Computed values

| Crystal | Space group | Theory | Result |
|---|---|---|---|
| triclinic Ca₂AgCuF₈ | P1̄, #2 | r2SCAN+U | ⟨q_Bader⟩(Ag) 1.27 e; ⟨q_Bader⟩(Ca) 1.71 e; ⟨q_Bader⟩(Cu) 1.42 e; ⟨q_Bader⟩(F) -0.76 e |
| Sr2Ag2Sn3 | C2/m | DFT-r2SCAN | ⟨q_Bader⟩(Sr) 1.35 e; ⟨q_Bader⟩(Ag) -0.62 e; ⟨q_Bader⟩(Sn) -0.49 e |
| monoclinic KNaPu₂Br₈ | P2/m, #10 | r2SCAN+U | ⟨q_Bader⟩(K) 0.85 e; ⟨q_Bader⟩(Na) 0.89 e; ⟨q_Bader⟩(Pu) 1.97 e; ⟨q_Bader⟩(Br) -0.71 e |
| tetragonal LaIrIn₂Te | P4/mmm, #123 | r2SCAN+rVV10 | ⟨q_Bader⟩(La) 1.57 e; ⟨q_Bader⟩(Ir) -1.47 e; ⟨q_Bader⟩(In) 0.52 e; ⟨q_Bader⟩(Te) -1.15 e |
| Te2Se | P-3m1 | r2SCAN+rVV10 | ⟨q_Bader⟩(Te) 0.23 e; ⟨q_Bader⟩(Se) -0.45 e |
| monoclinic Eu(CH₃ON)₂(HCO₂)₃ | C2, #5 | DFT-r2SCAN | ⟨q_Bader⟩(N) -1.33 e; ⟨q_Bader⟩(H) 0.26 e; ⟨q_Bader⟩(Eu) 2.24 e; ⟨q_Bader⟩(C) 1.66 e; ⟨q_Bader⟩(O) -1.28 e |
| tetragonal RbPuTe₄ | P4/nbm, #125 | r2SCAN+rVV10 | ⟨q_Bader⟩(Rb) 0.79 e; ⟨q_Bader⟩(Pu) 1.57 e; ⟨q_Bader⟩(Te) -0.59 e |
| BaAg3Zn | P63/mmc | DFT-r2SCAN | ⟨q_Bader⟩(Ba) 1.28 e; ⟨q_Bader⟩(Ag) -0.47 e; ⟨q_Bader⟩(Zn) 0.13 e |
| hexagonal Ba₅Sb₃Cl | P6₃/mcm, #193 | r2SCAN+rVV10 | ⟨q_Bader⟩(Ba) 1.28 e; ⟨q_Bader⟩(Sb) -1.85 e; ⟨q_Bader⟩(Cl) -0.87 e |
| monoclinic La₂InAlO₆ | P2₁/c, #14 | DFT-r2SCAN | ⟨q_Bader⟩(La) 2.14 e; ⟨q_Bader⟩(In) 1.93 e; ⟨q_Bader⟩(Al) 2.59 e; ⟨q_Bader⟩(O) -1.47 e |
| monoclinic Cs₄IrO₄ | C2/m, #12 | DFT-r2SCAN | ⟨q_Bader⟩(Cs) 0.81 e; ⟨q_Bader⟩(Ir) 1.35 e; ⟨q_Bader⟩(O) -1.15 e |
| monoclinic V₃O₅F₃ | Cc, #9 | r2SCAN+U | ⟨q_Bader⟩(V) 2.31 e; ⟨q_Bader⟩(O) -0.96 e; ⟨q_Bader⟩(F) -0.70 e |